non-crystalline SiO<sub>2</sub> with 4.1 surface OH groups per square nanometer, reaction O-H* + Si2Cl6 → O-Si(SiCl3)Cl2* + HCl at a full inhibitor layer of (dimethylamino)trimethylsilane (bound by SiMe3(NMe2) + H* → SiC3H9* + C2H7N; 2.8 per nm²), less one molecule per cell,, 1.45 nm² cell
functional: r²SCAN+rVV10
remark: one patch of a glass that a learned potential made; the slab has a lower form
TS bond length of the reacting H–Cl pair: 1.64 Å
TS bond length of the reacting Si–O pair: 1.78 Å
TS bond length of the reacting O–H pair: 1.13 Å
TS bond length of the reacting Si–Cl pair: 2.60 Å

gas-phase dissociation SnMe(OMe)2 → Sn(OMe)2 + CH3
functional: PBE0-D3(BJ)//ωB97X-D3(BJ)
remark: not checked against measurements
bond dissociation energy (BDE) at 0 K: 0.82 eV

complex of In(C<sub>2</sub>H<sub>5</sub>)F<sub>2</sub> with Al(C<sub>2</sub>H<sub>5</sub>)<sub>2</sub>F formed when InF<sub>3</sub> and Al(C<sub>2</sub>H<sub>5</sub>)<sub>3</sub> exchange ligands in the gas phase, singlet
functional: ωB97X-D3(BJ)
d(In–F) for the bond broken by the reaction: 2.15 Å
In-F Mayer bond order (bond broken by the reaction): 0.30
d(Al–C) for the bond broken by the reaction: 4.39 Å
Al-C Mayer bond order (bond broken by the reaction): 0.00
indium–carbon distance for the bond that the reaction forms: 2.11 Å
bond order (Mayer) of the In–C bond formed on going from reactants to products: 1.07

orthorhombic IrSi, r2SCAN structure, axes b < a < c
functional: r2SCAN
remark: the lattice has imaginary phonons at 295 K in one or more functionals
G/A (ballistic) across (111): 0.577 ×10¹⁵ S/m²

Ta((CH3)3CN)(N(CH3)2)(NH2) adsorbed on N-terminated ε-TaN(10-11)
functional: RPBE//rev-vdW-DF2
remark: the same calculation in rev-vdW-DF2 missed its lab check
formation energy taking Ta(s), CH<sub>4</sub>(g), NH<sub>3</sub>(g) and H<sub>2</sub>(g) as the reference states: 3.24 eV

bilayer of MoSSe (Se-Mo-S from the bottom) on MoSSe (S-Mo-Se from the bottom) in AbA CbC stacking, sites lettered from the bottom, anions in capitals
functional: optB86b-vdW
remark: not checked against measurements
energy of the valence band top measured from the vacuum level above: -6.075 eV
CBM energy referenced to the top-surface vacuum level: -4.704 eV

O dangling bond (backed by two Hf) with Cl in place of the O near the interface of amorphous HfO2 on monolayer WSe2, 1.1 Å into the amorphous HfO2 from interface 1
functional: HISS
remark: one site in one model; not checked against measurements
passivation reaction energy (negative if exothermic) exchanging atoms with Cl2 molecules and O2 molecules (Fermi level at mid-gap of monolayer WSe2): 1.25 eV

fluorinated monoclinic HfO2(-111), with 18.3 F per nm², surface Hf atom (bonded to 3 O and 5 F; 2.1 Å below the adsorbate-free surface's top heavy atom) beside intact adsorbed HfCl4, coverage 0.76 per nm²
functional: HSE06 ΔSCF on r²SCAN+rVV10 geometries
remark: its lab check passed, but had no case like this; the surface is metastable, as it has a lower form; partly dissociated, with a bond stretched by over 18%; a bond of the surface opens; less sure for a transition metal in a compound
ΔBE(Hf 4f7/2) vs. the substrate peak: 1.18 eV

amorphous 2:1:2 indium-gallium-zinc oxide, O atom (bonded to 1 In, 1 Ga and 1 Zn; 3.52 Å from the defect) at an O vacancy (charge +2; the missing O was bonded to 3 In; nearest metals In at 2.2 Å, In at 2.9 Å, In at 3.0 Å, Zn at 3.1 Å and Ga at 3.6 Å)
functional: LAK on r²SCAN geometries
remark: such values missed their lab check; a learned potential made the glass
¹⁷O quadrupole coupling C_Q (eQV_zz/h): 3.68 MHz

bond scission in adsorbed MoO((CH<sub>3</sub>)<sub>3</sub>CN) yielding the adsorbates MoO and (CH<sub>3</sub>)<sub>3</sub>CN on the Mo(110) facet
functional: harmonic transition-state theory on optB88-vdW//rev-vdW-DF2
remark: the same calculation in rev-vdW-DF2 missed its lab check on barriers; a ligand is bound by another atom than usual; no saddle, and the path may rise further
200 °C forward rate constant, log10(k/s⁻¹): 9.1
300 °C forward rate constant, log10(k/s⁻¹): 9.8
400 °C forward rate constant, log10(k/s⁻¹): 10.2

fluorine interstitial defect in amorphous In-Ga-Zn oxide of metal composition In:Ga:Zn = 3:1:2, at a site where it rests at charge -1 as a fluoride ion, with F bonded to In at 2.09 Å, In at 2.30 Å, In at 2.56 Å, Fermi level at the conduction band minimum, against ½F2
functional: HSE06 (relaxed in HSE06)
remark: a learned potential made the glass; not checked against measurements; one site in one model
E<sub>form</sub>, charge state -1: -2.73 eV

Si–Sn bond cleavage in SiH<sub>2</sub>(OH)-SnH<sub>3</sub> (a cluster model of SiGeSn) by OH⁻ in aqueous solution, 3 further explicit waters, etchant at 1 mol/L, an alternative to the lowest path found, direct path with no adduct
functional: ωB97M-V/SMD//B3LYP-D4
remark: this method missed its lab check
activation free energy at 25 °C (largest rise from the reactants or any earlier minimum): 57.6 kJ mol⁻¹